Within PET-MAD-S 1.6 (machine-learned potential), In2AlP2Sb [Imm2] is found to have an elastic Debye temperature of 278.3 K.
Co₃Fe [Pm3̄m, cubic] was studied in GGA-PBEsol, where its elastic Debye temperature equals 495.8 K.
CdSnAs2 [P-4m2] was studied in r²SCAN, where its elastic Debye temperature equals 229.6 K. Experimentally, CdSnAs2 (I-42d) has a Debye temperature of 234.4 K (T -> 0 K).
CdInGaS₄ [P222, orthorhombic] was studied in GGA-PBEsol, where its elastic Debye temperature equals 249.0 K.
TiMoRu₂ [P4/mmm, tetragonal] was studied in GGA-PBE, where its elastic Debye temperature equals 443.1 K.
Al4Bi2AsSb [P-42m] was studied in GGA-PBEsol, where its elastic Debye temperature equals 248.0 K.
Within GFN1-xTB (tight binding), Ga₂Al₂As₃Sb [Pm, monoclinic] is found to have an elastic Debye temperature of 269.3 K.
SrCaO₂ [P4/mmm, tetragonal] was studied in r²SCAN, where its elastic Debye temperature equals 529.0 K.
Hg₂SeTe [R3m, rhombohedral] was studied in DFT-LDA (remark: doubtful), where its elastic Debye temperature equals 132.4 K.
Within GGA-PBEsol, W (wolfram) [Im3̄m, cubic] is found to have an elastic Debye temperature of 377.3 K. Experiment gives it a Debye temperature of 310 K (3-layer polytype, calorimetric, Debye curve fitted where Cm = half of 3R).
GaNi₃ [Pm3̄m, cubic] was studied in GGA-PBEsol, where its elastic Debye temperature equals 456.2 K.
LaTaO₄ (lanthanum orthotantalate) [C2/c, monoclinic] (lattice fixed to that of YTaO₄) was studied in GGA-PBE, where its elastic Debye temperature equals 415.0 K.
Within r²SCAN, SiSn [Imm2] is found to have an elastic Debye temperature of 328.6 K.
Within GGA-PBEsol, fcc nickel is found to have an elastic Debye temperature of 521.0 K. Measurements on it find a Debye temperature of 375 K (fcc).
Within PET-OMat-S (machine-learned potential), RhCo₃ [Pm3̄m, cubic] is found to have an elastic Debye temperature of 428.9 K.
Within optB86b-vdW, Co [Fm-3m] is found to have an elastic Debye temperature of 517.0 K. Measurements on it find a Debye temperature of 410 K (cubic).
In₃AlN₄ [P3m1, trigonal] was studied in GGA-PBEsol, where its elastic Debye temperature equals 430.9 K.
Within GGA-PBE, HfZrGe₂O₈ [I4̄m2, tetragonal] is found to have an elastic Debye temperature of 535.1 K.
wurtzite gallium mononitride [P6₃mc, hexagonal] was studied in DFT-LDA, where its elastic Debye temperature equals 631.1 K. In experiments on it, the Debye temperature is 600 K (wurtzite).
In₂PAs [Pm, monoclinic] was studied in SevenNet-l3i5 (machine-learned potential), where its elastic Debye temperature equals 253.7 K.
AlGa4PAs4 [Cm] was studied in GFN1-xTB (tight binding), where its elastic Debye temperature equals 298.0 K.
Pb₃SnTe₄ [Cmmm, orthorhombic] was studied in DFT-LDA, where its elastic Debye temperature equals 206.4 K.
Ag₂Hg [P6₃/mmc, hexagonal] was studied in PET-OMAD-S (machine-learned potential), where its elastic Debye temperature equals 137.8 K.
Within GFN1-xTB (tight binding), SnSi₃C₂Ge₂ [Cmm2, orthorhombic] is found to have an elastic Debye temperature of 419.0 K.